With PBEsol, we obtain for Ga4TiO8 (space group C2/m) (at 2 GPa) a reciprocal of the direction-averaged inverse hole effective mass of 3.074 m₀.